Simulation summary

1. cubic diamond (carbon), point defect Pd_C, charge 0, spin 1, about C3v symmetry, nucleus: C with 4 C at 1.52 to 1.55 Å, 3.93 Å from the atom with the most spin, mean of 6 alike: HSE principal ¹³C hyperfine value (smallest in size) 16.1 MHz, principal ¹³C hyperfine value (middle in size) 16.1 MHz, principal ¹³C hyperfine value (largest in size) 21.9 MHz, core-polarization part of the isotropic ¹³C hyperfine coupling -1.58 MHz
2. galena (lead sulphide), point defect Br_S: r2SCAN+rVV10 Bader charge of the Br atom (defect charge +1) -0.64 e
3. 4H-carborundum [P6_3mc, No. 186], Cl_C–F_i center, 4H polytype, charge -1, spin 1/2, on the hexagonal site of C, about C1 symmetry, nucleus: C with 4 Si at 1.87 to 1.89 Å, 4.39 Å from the atom with the most spin: HSE isotropic ¹³C hyperfine coupling a 20.2 MHz, axial ¹³C hyperfine coupling b (A∥ = a + 2b) 1.58 MHz, net spin on the atom (in its Voronoi cell) 0.016 electrons, net s spin on the atom (in its PAW sphere) 0.003 electrons, net p spin on the atom (in its PAW sphere) 0.008 electrons
4. γ-indium(II) selenide [R3m, No. 160], point defect Au_i: r2SCAN+rVV10 with HSE06 band edges (remark: a lower state may be missing) highest stable charge 1 e, lowest stable charge -1 e
5. silicon adatom on zirconium (0001): RPBE (remark: not checked against measurements; the program warned about an electronic state; the slab's magnetism may be an artefact) adsorption energy from the free atom (negative if bound) -4.631 eV
6. amorphous In-Ga-Zn oxide (In:Ga:Zn = 1:2:1), Ga atom (bonded to 4 O; 3.15 Å from the defect) at interstitial H (charge -1; as H on metal; nearest metals Zn at 1.6 Å, Ga at 1.9 Å, Ga at 3.0 Å, Ga at 3.1 Å and Ga at 3.2 Å): LAK on r2SCAN geometries (remark: such values missed their lab check; a learned potential made the glass; usually not the lowest form at this charge) quadrupole coupling C_Q of ⁷¹Ga 22.9 MHz
7. amorphous multicomponent oxide with In, Ga and Zn cations in a mole ratio of 1:3:6, O atom (bonded to 2 Ga and 1 Zn; 2.70 Å from the defect) at an O vacancy holding one H (charge +1; as H on metal; the missing O was bonded to 1 Ga and 3 Zn; nearest metals Zn at 1.6 Å, Ga at 2.3 Å, Zn at 2.5 Å, Ga at 3.0 Å and Zn at 3.2 Å): LAK on r2SCAN geometries (remark: such values missed their lab check; a learned potential made the glass) quadrupole coupling C_Q of ¹⁷O 5.83 MHz
8. the reactant complex of the gas-phase silylation ScBr3 + SiHCl3 → Sc(SiCl3)Br2 + HBr, singlet: r2SCAN-D4//ωB97X-D3(BJ) (remark: not checked against measurements) enthalpy at 298 K relative to the separated reactants -57.7 kJ/mol